DFT results

Formula; Space group; Theory; Remark; Energy of mixing from AgSCO3F3 and CuSCO3F3 in the R-3 structure [meV/atom]
Ag1 C2 Cu1 F6 O6 S2; R3, no. 146; r²SCAN+rVV10; doubtful: it includes the strain energy of another functional's geometry; 2.069